Calculated properties

| crystal | symmetry | system | theory | magnetic moment of Au in the lowest-energy state [μB] | relaxation volume in the lowest-energy state [Å^3] | nearest gold-boron separation in the lowest-energy state [Å] | nearest gold-tantalum separation in the lowest-energy state [Å] |
|---|---|---|---|---|---|---|---|
| hexagonal TaB$_{2}$ | P6/mmm | migration of the Au interstitial | DFT-r2SCAN | 0 | 28.8 | 2.04 | 2.62 |